First-principles data

4H-SiC, pair made of silicon-site phosphorus and carbon-site sulfur, 4H polytype, charge +1, on the Si site with 4 C at 1.88 to 1.89 Å and the C site with 4 Si at 1.88 to 1.90 Å, atom: P with 3 C at 1.81 Å and 3 Si at 2.47 to 2.48 Å, part of the defect | PBEsol ΔSCF on r²SCAN geometries (remark: such values missed their lab check, which had only other elements) | ΔEB(P 2p) relative to P_Si (q = +1): -1.60 eV
HfZrO4 (Pc), hafnium-site silicon, total spin moment of 0 μB in the 0 charge state and 1 μB in the -1 charge state, with a metastable structure in the 0 charge state | HSE (remark: such values missed their lab check) | Franck–Condon shift dFC in charge state 0, from the geometry of charge state -1: 2.10 eV | SHR in charge state 0, from the geometry of charge state -1: 46 | effective phonon frequency ħΩ for charge state 0 in the 0/-1 configuration coordinate diagram: 42 meV | effective phonon frequency ħΩ for charge state -1 in the 0/-1 configuration coordinate diagram: 26 meV
bare Mo(110), one impact of a neutral 75 eV Ar atom, incident along the normal, aimed at a point 0.1 Å from the highest Mo atom, on a line that passes 0.10 Å from Mo at the top and 1.47 Å from Mo 2.1 Å below the top, slab at 0 K | r²SCAN molecular dynamics (remark: one trajectory, not a mean) | kinetic energy Ek of Ar after scattering from the surface: 16.51 eV | reflected Ar energy as a percentage of its incident energy: 22.0 % | θf (scattered Ar, from normal): 17 degrees | scattering angle of reflected Ar relative to the incident direction: 163 degrees
ferroelectric orthorhombic HfO2, pair made of hafnium-site magnesium and an interstitial hydrogen atom, charge 0, spin 1/2, about C1 symmetry, nucleus: H with 1 O at 0.98 Å, 1 Mg at 2.16 Å and 1 Hf at 2.52 Å, part of the defect, 2.99 Å from the atom with the most spin | PBEsol on HSE06 geometries (remark: this charge is never the stable one; the electron may be partly the host's own) | isotropic component of the ¹H hyperfine tensor: -0.29 MHz | axial component b of the ¹H hyperfine tensor (with A∥ = a + 2b): 1.76 MHz | atomic spin population (Voronoi partitioning): 0.000 electrons
Cu (Fm-3m), cleavage through a sheet of S on Cu sites in the (111) plane, sulfur sheet concentration 6.03/nm², equivalent to 1 in every 3 primitive planar cells, neutral supercell, split at an interlayer distance of 2.06 Å | r²SCAN+rVV10 on r²SCAN geometries (remark: not checked against measurements) | relaxed work of separation W_sep (both surfaces combined): 2.16 J m⁻²
RhCl(PF3)2 adsorbed on Rh(111) with a precoverage of 7.6 CO nm⁻², lateral cell area: 1.57 nm² | RPBE//rev-vdW-DF2 (remark: the same calculation in rev-vdW-DF2 missed its lab check on clean surfaces; it may split as it lands) | shift in adsorption energy vs. the clean surface (positive if weaker): 1.58 eV
wurtzite GaN (P63mc), F on N's site next to In on Ga's site, charge +1, spin 1/2, about Cs symmetry, nucleus: Ga with 4 N at 1.93 to 1.97 Å, 5.52 Å from the atom with the most spin, mean of 2 alike | r²SCAN on HSE06 geometries (remark: this charge is never the stable one) | CQ(⁶⁹Ga): 8.42 MHz | atomic spin population (Voronoi partitioning): 0.003 electrons
amorphous In2O3, In atom (bonded to 6 O at 2.06 to 2.34 Å) (the lower in coupling of 2 such), defect-free, quenched sample 6 | LAK on r²SCAN geometries (remark: such values missed their lab check, which had only other elements; a learned potential made the glass; the sign means little, as η is near 1) | ¹¹⁵In NMR quadrupolar coupling parameter C_Q: -125 MHz